DFT results

When dissolved Ga in WC (P-6m2) (rich limits set by the pure elements or spontaneous vacancies, ignoring other compounds) is calculated with optB86b-vdW on r2SCAN geometries (remark: the same calculation in r2SCAN missed its lab check), the equilibrium E_a for W-vacancy-assisted diffusion from the ground-state site, W-rich is 9.19 eV, the equilibrium E_a for C-vacancy-assisted diffusion from the ground-state site, W-rich is 5.52 eV, the equilibrium E_a for W-vacancy-assisted diffusion from the ground-state site, C-rich is 8.70 eV and the equilibrium E_a for C-vacancy-assisted diffusion from the ground-state site, C-rich is 6.99 eV.